| Formula | System | Theory | Remark | Quadrupole interaction constant C_Q of the ⁷¹Ga nucleus [MHz] |
|---|---|---|---|---|
| amorphous In-Ga-Zn-O (In:Ga:Zn = 2:1:1) | Ga atom (bonded to 5 O at 1.84 to 2.21 Å), quenched, defect-free, sample ID 3 | r2SCAN with semicore states | such values missed their lab check; a learned potential made the glass | -20.2 |